formula, space group, theory, result
Sr2RhPdZn, Imm2, r2SCAN meta-GGA, nearest-neighbour bond length d(Rh–Zn) 2.54 Å; nearest-neighbour bond length d(Pd–Zn) 2.65 Å; nearest-neighbour bond length d(Sr–Rh) 3.15 Å
Sr2Pd6As, C2/m, r2SCAN meta-GGA, nearest-neighbour bond length d(Pd–As) 2.49 Å; nearest-neighbour bond length d(Sr–Pd) 3.00 Å